Simulation summary

Calculations on ilmenite-type manganese metastannate in R3̄ (-2.25% biaxial strain in the (0001) plane) with r²SCAN yield a strain component in the direction normal to (0001) of 2.338 %.